Computed values

| Formula | Space group | Case | Functional | Remark | Result | experiment |
|---|---|---|---|---|---|---|
| TaWS4 | - | freestanding sheet, +1.5% uniaxial strain in its plane, at right angles to a shortest lattice vector | GGA-PBE | - | electronic DOS in a window of about ±0.2 eV centered on the Fermi energy 0.400 states/eV per atom; total energy per atom referenced to zero strain 2.539 meV atom⁻¹; σ_2D (uniaxial, tensile positive) 1.813 N/m | - |
| CoPt3Ge4 | Pm | -0.8% biaxial strain in the (010) plane | GGA-PBE | - | electronic DOS in a window of about ±0.2 eV centered on the Fermi energy 0.363 states/eV per atom; total energy per atom referenced to zero strain 1.201 meV atom⁻¹; mean in-plane stress σ_∥ (positive = tensile) -1.469 GPa | - |
| ordered HgS0.5Te0.5 | P4/mmm | at 3 GPa | r²SCAN | - | electronic DOS in a window of about ±0.2 eV centered on the Fermi energy 0.389 states/eV per atom; average Fermi velocity 7.296 10⁵ m/s | - |
| YPd3Ge | P4mm | +3% biaxial strain in the (001) plane, other dimensions held | r²SCAN | - | electronic DOS in a window of about ±0.2 eV centered on the Fermi energy 0.556 states/eV per atom; total energy per atom referenced to zero strain 21.57 meV atom⁻¹; mean in-plane stress σ_∥ (positive = tensile) 5.842 GPa | - |
| Co3Ni2Ge2Si3 | Cmmm | - | PBE+D3(BJ) | - | electronic DOS in a window of about ±0.2 eV centered on the Fermi energy 0.564 states/eV per atom; spin polarization near the Fermi level -16.36 %; maximum spin magnetic moment on a single atom 0.528 μB | - |
| LiRh2Si2 | P4/mbm | - | PW91 | - | electronic DOS in a window of about ±0.2 eV centered on the Fermi energy 0.239 states/eV per atom | - |
| BiSn | Fm-3m | +2% uniaxial strain along [110], other dimensions held | GGA-PBE | doubtful: the k-mesh, or the interpolation on it, may be too coarse | electronic DOS in a window of about ±0.2 eV centered on the Fermi energy 0.642 states/eV per atom; average Fermi velocity 12.31 10⁵ m/s | - |
| TiOs | Pm-3m | on the lattice of HfOs | PW91 | - | electronic DOS in a window of about ±0.2 eV centered on the Fermi energy 0.199 states/eV per atom; average Fermi velocity 6.205 10⁵ m/s | - |
| Mg6Zn2CN | P4/mmm | +1.6% biaxial strain in the (100) plane | PBE+D3 | - | electronic DOS in a window of about ±0.2 eV centered on the Fermi energy 0.330 states/eV per atom | - |
| rhombohedral Sb | - | -2.4% uniaxial strain along [0001] | SCAN | doubtful: the k-mesh, or the interpolation on it, may be too coarse | electronic DOS in a window of about ±0.2 eV centered on the Fermi energy 0.102 states/eV per atom | - |
| AgCuS2 | P21/c | -1.2% biaxial strain in the (001) plane | GGA-PBE | - | electronic DOS in a window of about ±0.2 eV centered on the Fermi energy 0.397 states/eV per atom; total energy per atom referenced to zero strain 1.424 meV atom⁻¹; mean in-plane stress σ_∥ (positive = tensile) -0.902 GPa | - |
| BaPbNb2O6 | P4/mmm | at 10 GPa | r²SCAN | - | electronic DOS in a window of about ±0.2 eV centered on the Fermi energy 0.279 states/eV per atom | - |
| ThCr2Si2-type LaPd2As2 | - | - | rSCAN | - | electronic DOS in a window of about ±0.2 eV centered on the Fermi energy 0.301 states/eV per atom | - |
| TaRuN2 | P3m1 | - | TPSS | - | electronic DOS in a window of about ±0.2 eV centered on the Fermi energy 0.383 states/eV per atom; average Fermi velocity 5.376 10⁵ m/s | - |
| ZnLiAl | P4mm | - | GGA-PBEsol | - | electronic DOS in a window of about ±0.2 eV centered on the Fermi energy 0.354 states/eV per atom; average Fermi velocity 9.139 10⁵ m/s | - |
| GeSiCSn | P3m1 | -2.4% uniaxial strain along [11-20] | DFT-LDA | - | electronic DOS in a window of about ±0.2 eV centered on the Fermi energy 0.092 states/eV per atom; total energy per atom referenced to zero strain 6.437 meV atom⁻¹; uniaxial stress (tension positive) -4.763 GPa | - |
| FePd | P63/mmc | -1% biaxial strain in the (0001) plane | GGA-PBE | - | electronic DOS in a window of about ±0.2 eV centered on the Fermi energy 0.741 states/eV per atom; average Fermi velocity 3.987 10⁵ m/s; spin polarization near the Fermi level -62.60 %; maximum spin magnetic moment on a single atom 2.953 μB | unstrained FePd (CuAu (L1_0) type, ordered, P4/mmm): ordered moment = 2.9 μB (for Fe, extrapolated to 0 K, neutron diffraction and magnetization) |
| Fe2CoPd2 | I4mm | on the lattice of Fe2CoNi2 | r²SCAN | - | electronic DOS in a window of about ±0.2 eV centered on the Fermi energy 0.692 states/eV per atom; spin polarization near the Fermi level -71.03 %; maximum spin magnetic moment on a single atom 3.179 μB | - |
| full-Heusler LiIrGa2 | - | - | r²SCAN+SOC | - | electronic DOS in a window of about ±0.2 eV centered on the Fermi energy 0.362 states/eV per atom; average Fermi velocity 8.139 10⁵ m/s | - |
| VS2 | - | freestanding sheet, -1.5% uniaxial strain in its plane, at right angles to a shortest lattice vector | RPBE | - | electronic DOS in a window of about ±0.2 eV centered on the Fermi energy 0.313 states/eV per atom; spin polarization near the Fermi level -4.93 %; maximum spin magnetic moment on a single atom 0.865 μB | - |
| SbVN2Cl2 | - | freestanding sheet, -1.6% biaxial strain in its plane | GGA-PBE | - | electronic DOS in a window of about ±0.2 eV centered on the Fermi energy 0.413 states/eV per atom | - |
| Cu2AuIn2 | P3m1 | +2% biaxial strain in the (10-10) plane | DFT-LDA | - | electronic DOS in a window of about ±0.2 eV centered on the Fermi energy 0.253 states/eV per atom | - |
| La2VMoN4 | P-6m2 | - | rSCAN | - | electronic DOS in a window of about ±0.2 eV centered on the Fermi energy 0.382 states/eV per atom | - |
| bcc V | - | - | GGA-PBEsol | - | electronic DOS in a window of about ±0.2 eV centered on the Fermi energy 1.777 states/eV per atom; average Fermi velocity 3.929 10⁵ m/s | - |